Calculated properties

Crystal, Symmetry, Method, Result
SnAu2Sr, "R-3m, No. 166", SCAN, mean density of states in a window of roughly ±0.2 eV centred on EF 0.370 states/eV per atom; mean Fermi velocity ⟨vF⟩ 9.485 10⁵ m/s
NiRh2Al, "P4/mmm, No. 123", HSE06 hybrid DFT, calculated band gap 0.00 eV
BePb2S3, Immm, MACE-MPA-0 (machine-learned potential), E_form -0.35 eV/atom
Na2CsSb, "Fm-3m, No. 225", DFT (PBEsol), volume per atom 31.9 A^3/atom